DFT results

formula  symmetry  case  theory  remark  result
Sc4SiTe3  I4/mmm  (100) surface, 8.5 Å film  hybrid DFT (HSE06)  -  computed band gap 0.00 eV
Mn$_2$CoNi$_5$  P4/mmm  Fe at the Mn position (Fe$_\text{Mn}$) (next to 12 Ni), 1/8 substitution  DFT (r2SCAN)  -  substitution energy E$_{sub}$ 0.22 eV
Hf$_6$TiN$_7$  R$\bar{3}$m  Zr at the Hf position (Zr$_\text{Hf}$) (site 1 of 3), 16.7% Zr doping  DFT (r2SCAN)  -  D(E) averaged from about 0.4 eV below to about 0.4 eV above E$_F$ 0.317 states/eV per atom
BSe (boron monoselenide)  -  C at the B position (C$_\text{B}$) in a sheet, 1/32 substitution  HSE03  doubtful: differences from other cells or methods may come from unequal k-meshes, smearings or other settings  computed largest E$_g$ near the Fermi energy 2.213 eV; cell spin magnetic moment 1 Bohr magnetons; max. atomic spin moment m$_s$ 0.185 Bohr magnetons
Rb4HCl2Br  P2/m  neutral Cl vacancy (site 1 of 2), 32-atom cell  r²SCAN+D3(BJ)-ATM  -  cell spin magnetic moment 1 Bohr magnetons; max. atomic spin moment m$_s$ 0.023 Bohr magnetons
Hf3AlN  Cmcm  As substituting for Al, 1 in 6  DFT (r2SCAN)  -  D(E) averaged from about 0.4 eV below to about 0.4 eV above E$_F$ 0.444 states/eV per atom
rhombohedral perovskite BiAlO$_3$  -  Ga at the Bi position (Ga$_\text{Bi}$), 1/8 substitution  DFT (r2SCAN)  -  substitution energy E$_{sub}$ 0.10 eV
ordered TaW$_{1.5}$Mo$_{0.5}$N$_3$  Cm  neutral N monovacancy (V$_\text{N}$) (next to 1 Ta and 5 W), 36-atom host supercell, chemical potentials taken from the elemental phases  DFT (r2SCAN)  -  formation energy E$_f$ 0.34 eV
TaPt  -  (110)-oriented film, ~9 Å slab cut parallel to the {11-22} planes of the hexagonal parent structure  HSE12  -  D(E) averaged from about 0.2 eV below to about 0.2 eV above E$_F$ 0.428 states/eV per atom
2H-silicon carbide  P6$_3$mc  Pd at the Si position (Pd$_\text{Si}$), 1/24 substitution  r²SCAN+D3(BJ)-ATM  -  cell spin magnetic moment 2 Bohr magnetons; max. atomic spin moment m$_s$ 0.444 Bohr magnetons
Fe$_5$Al$_3$  Im$\bar{3}$m  Si at the Al position (Si$_\text{Al}$), 1/12 substitution  rMS-RPBEl  -  D(E) averaged from about 0.4 eV below to about 0.4 eV above E$_F$ 0.914 states/eV per atom; electron spin polarization in an energy window around E$_F$ -13.34 %; cell spin magnetic moment 10.68 Bohr magnetons; max. atomic spin moment m$_s$ 2.237 Bohr magnetons
Cu$_2$CrSe$_4$  -  Al at the Cu position (Al$_\text{Cu}$) in a sheet, 1/8 substitution  DFT-PBEsol  -  ionization potential (IP) 4.92 eV
MoGe$_2$ (molybdenum digermanide)  P6$_2$22  -  MS0  doubtful: it includes the strain energy of another functional's geometry  E$_{form}$ -0.18 eV atom⁻¹
Y$_5$Ir$_3$  Cc  Ca at the Y position (Ca$_\text{Y}$) (5-fold site), 1/20 substitution  rev-vdW-DF2  doubtful: it includes the strain energy of another functional's geometry  substitution energy E$_{sub}$ 0.52 eV
CaAuAl  Pnma  neutral antisite Ca on the Au sublattice (Ca$_\text{Au}$), 24-atom host supercell, chemical potentials taken from the elemental phases  DFT (r2SCAN)  -  formation energy E$_f$ 3.71 eV
GeTiTe$_3$  R$\bar{3}$  isolated sheet, 1 ML  rMS-RPBEl  -  magnetic moment per atom 0.11 μ_B/atom